{"compound": "aqueous [Ni(C7H5N2)(H2O)5]⁺", "system": "octahedral, triplet, ligand bound by 1 ring N; ligand, in any protonation state: benzimidazole", "method": "B3LYP-D4/C-PCM with 12 explicit outer waters", "mean length of the bonds between Ni and the ligand's endocyclic N [Å]": 2.019, "mean Ni–O(water) bond distance [Å]": 2.131, "count of donated hydrogen bonds to outer-sphere water": 9, "hydrogen-bond number NHB (donor: outer waters, acceptor: solute)": 5}
{"compound": "[Ni(CHN₄)(H₂O)₅]⁺(aq)", "system": "octahedral, triplet, ligand bound by 1 ring N; ligand, in any protonation state: tetrazolate", "method": "B3LYP-D4/C-PCM with 12 explicit outer waters", "mean length of the bonds between Ni and the ligand's endocyclic N [Å]": 2.080, "mean Ni–O(water) bond distance [Å]": 2.114, "count of donated hydrogen bonds to outer-sphere water": 9, "hydrogen-bond number NHB (donor: outer waters, acceptor: solute)": 6}